Calculated properties

[ωB97M-V//ωB97X-D3(BJ)] gas-phase abstraction from Al(C2H5)3 by atomic hydrogen to form Al(CH3CH)(C2H5)2 and H2 (remark: this method missed its lab check on activation energies): activation enthalpy at 298 K (from separated reactants, doublet path) = 16.8 kJ/mol
[ωB97M-V/SMD//B3LYP-D4] fourth intermediate in the aqueous cleavage of the Si-N bond of Si(NH2)3-N(SiH3)2 (a cluster model of silicon nitride) by HF with H3PO4, 3 further explicit waters, etchant at 1 mol/L, its parts already together, associative path; at this point: adduct: Si-N Wiberg bond order (bond to the leaving group) = 0.76, intrinsic atomic orbital charge on the leaving N = -1.33 e, Si-O Wiberg bond order (new bond) = 0.73
[r2SCAN+rVV10] amorphous InGaZnO4 surface with 6.9 OH groups per nm², loss peak (mostly the N-H stretch of hydrogen-bonded NH bonded to C and Si) in the infrared difference spectrum (after less before, reacting groups only, field normal to the surface, 20 cm-1 line width) of the step O-H* + O-SiH2(NHtBu)* → (O)2SiH2* + tBuNH2 (earlier: SiH2(NHtBu)2 binds at O-H and loses NHtBu as tBuNH2), 1.2 nm² cell (remark: not checked against measurements; one small patch, and a learned potential made the glass; the product may have lower forms): infrared intensity lost (per cell, as that of one line of the same height) = 82 km/mol
[LAK on r2SCAN geometries] amorphous In-Ga-Zn oxide (In:Ga:Zn = 10:1:1), H atom (neighbours In at 1.76 Å (which has 5 O); nearest O at 2.68 and 2.83 Å) at interstitial H (charge -1; as H on metal; nearest metals In at 1.8 Å, Zn at 2.7 Å, In at 2.9 Å, In at 3.3 Å and Ga at 3.3 Å) (remark: such values missed their lab check, which had only other elements; a learned potential made the glass; the structure isn't a minimum in HSE06; usually not the lowest form at this charge): quadrupole coupling C_Q of ²H = 0.056 MHz, field-gradient asymmetry η = 0.06
[r2SCAN-D4//ωB97X-D3(BJ)] gas-phase dissociation Co(CO)(NO)(thf) → Co(NO)(thf) + CO, thf: tetrahydrofuran (remark: not checked against measurements): bond dissociation energy at 0 K = 2.06 eV
[PBEsol with a finer k-mesh on r2SCAN+rVV10 geometries] polar o-phase (Pca21) HfO2(001) with NiSi2(110) top and bottom contacts shorted together, 8 cation planes thick, fluorite-type NiSi2 strained to fit the film, abrupt single-domain model, polarization counted from cubic fluorite, polarized from bottom to top, with one O moved from the film's outermost layer into the electrode at the top interface, one per 79 Å², neutral cell (remark: the same calculation in r2SCAN+rVV10 missed its lab check; includes a change in the film far from the defect): energy to move that O into the electrode = 2.89 eV
[HSE06 ΔSCF on r2SCAN geometries] amorphous InZnO_x (In/Zn = 1/1), In atom (with a share of the trapped electrons; neighbours O at 2.08, 2.12, 2.47 and 2.56 Å; nearest metal Zn at 2.54 Å; 1.86 Å from the defect) at an O vacancy holding one H (charge -1; as H on metal; the missing O was bonded to 1 In and 2 Zn; nearest metals Zn at 1.7 Å, In at 1.9 Å, Zn at 2.0 Å, Zn at 3.1 Å and Zn at 3.4 Å) (remark: not checked against measurements; a learned potential made the glass; it may ionize in a larger cell; metals trap two of the electrons, and in HSE06 such forms are almost never as stable as charge +1; without the cell's charged background, about 0.2 eV higher per unit of positive charge): core-level In 3d binding-energy shift (relative to its element's mean in the defect-free film) = -0.76 eV
[r2SCAN+rVV10] amorphous SiO_x (x = 1.5) in a supercell of composition Si44O66, one Ar atom, at one cell's lowest site, centred 3.01 Å from the nearest atom of the undisturbed glass, closest contact Ar to O 3.06 Å, at rest (remark: the glass is a bond-switching model): Bader charge of Ar = 0.00 e, largest displacement of an atom of the glass = 0.08 Å, strain energy of the glass = 0.01 eV
[HSE06 (partly with r2SCAN force constants) + T-matrix and Boltzmann transport] 3C-carborundum [F-43m, cubic], vanadium-for-C substitution, charge +1, 2 unpaired electrons, V relaxed off the site, like an interstitial beside a vacancy, no free-carrier scattering, 1e20 defects/cm³ (remark: the same calculation in r2SCAN missed its lab check on dopants that give free carriers; leaves out scattering by the defect's spin or reorientation): mean phonon-defect scattering rate from the mass change alone (2 THz) = 0.14 ns⁻¹, mean phonon-defect scattering rate from the mass change alone (3 THz) = 0.83 ns⁻¹, mean phonon-defect scattering rate from the mass change alone (4 THz) = 3.4 ns⁻¹, mean phonon-defect scattering rate from the mass change alone (6 THz) = 40 ns⁻¹, mean phonon-defect scattering rate from the mass change alone (8 THz) = 110 ns⁻¹, mean phonon-defect scattering rate from the mass change alone (12 THz) = 40 ns⁻¹
[rev-vdW-DF2//r2SCAN+rVV10] HF/SnO2(110) (rutile, 4.7 molecules nm⁻² adsorbed on the clean surface), reaction HF(g) → HF(surface, split or whole), 1.29 nm² cell (remark: not checked against measurements; sensitive to the slab's thickness): mean reaction energy (from zero up to this coverage) = -1.78 eV, mean reaction energy (from 3.1 per nm² up to this coverage) = -1.63 eV
[PBE0-D3(BJ)/SMD//B3LYP-D4] the aqueous cleavage of the Si-N bond of SiH(OH)2-NHSiH3 (a cluster model of silicon nitride) by HF2⁻ with NH4⁺, 3 further explicit waters, etchant at 1 mol/L, its parts already together, associative path (remark: this method missed its lab check): Gibbs energy of the reactant complex relative to the separated reactants (25 °C) = 6.6 kJ/mol, Gibbs energy of the first transition state relative to the separated reactants (Si-F forms, 25 °C) = 41.2 kJ/mol, Gibbs energy of the first intermediate relative to the separated reactants (adduct, 25 °C) = 29.1 kJ/mol, Gibbs energy of the second transition state relative to the separated reactants (H transfer, 25 °C) = 44.0 kJ/mol, Gibbs energy of the second intermediate relative to the separated reactants (adduct, 25 °C) = 1.1 kJ/mol, Gibbs energy of the third transition state relative to the separated reactants (Si-N breaks, 25 °C) = 11.3 kJ/mol
[HSE06 + one-dimensional multiphonon theory] monoclinic HfO2 [P21/c], Ti on Hf's site next to interstitial Li, net spin 1 μB at charge 0 and 2 μB at charge -1 (remark: near or past the s-wave limit, so it only shows fast capture; such values missed their lab check badly, and real capture can be far faster): direct multiphonon capture cross-section at 300 K (electron capture at charge 0) = 3.6e-14 cm², direct multiphonon capture cross-section at 150 K (electron capture at charge 0) = 5.6e-14 cm², direct multiphonon capture cross-section at 450 K (electron capture at charge 0) = 2.7e-14 cm², direct multiphonon capture coefficient at 300 K (electron capture at charge 0) = 3.4e-07 cm³/s, activation energy of the capture cross-section near 300 K (electron capture at charge 0) = -0.02 eV